Calculated properties

r²SCAN+rVV10 gives Zn2P2Se6 (space group #148) an exfoliation energy of 17.1 meV/Å², an exfoliation energy of 58 meV/atom, a layer ionisation energy of 5.80 eV and a layer electron affinity of 3.91 eV. HSE06 hybrid DFT predicts that a tin–vacancy defect pair (SnGa–VN) in wurtzite GaN (space group #186) has a binding energy (positive if they attract) (Fermi level at the valence band's top) of -0.54 eV, a binding energy (positive if they attract) (Fermi level at mid-gap) of 0.31 eV, a binding energy (positive if they attract) (Fermi level at the conduction band's bottom) of 1.54 eV and a binding energy (positive if they attract) (between neutral defects) of 1.54 eV. r2SCAN meta-GGA predicts that Ce4NS3Cl3 (110) (space group #36) (top layer S, then 2 Cl, from the bulk band edges) has an ionization potential of 4.5 eV. r²SCAN with HSE06 band edges gives a tungsten atom occupying an antimony lattice site (WSb) in LiSbF6 (space group #148) (remark: further charges may be stable) a unpaired electrons (charge +1) of 0.00 and a unpaired electrons (charge 0) of 1. r²SCAN+U predicts that the (110) surface of SrGaMoO5 (space group C2/c) (ending in O over Sr, from the bulk band edges) has an electron affinity of 3.2 eV. r²SCAN+rVV10 with HSE06 band edges predicts that an arsenic interstitial (As(i)) in barium silver arsenide (BaAgAs) (space group #194) (remark: further charges may be stable) has a transition level above valence band (0/-1) of 0.01 eV and a transition level below conduction band (0/-1) of 0.68 eV. r²SCAN+rVV10 gives a (010) slab of lanthanum chromium antimonide (LaCrSb3) (space group #57) (top layer Sb, then half a plane of La2Sb2 and 2 Cr and, on the other side, top layer Sb, then half a plane of La2Sb2 and 2 Sb) a mean surface energy of 1.00 J/m² and a mean tensile surface stress averaged over directions of 0.7 N/m. r²SCAN with HSE06 band edges gives interstitial Al in InAl3P4 (space group P-43m) (remark: further charges may be stable) a transition level above valence band (+3/+2) of 1.26 eV, a transition level below conduction band (+3/+2) of 1.15 eV, a transition level above valence band (+2/+1) of 1.81 eV, a transition level below conduction band (+2/+1) of 0.60 eV, a transition level above valence band (+1/0) of 2.33 eV and a transition level below conduction band (+1/0) of 0.08 eV.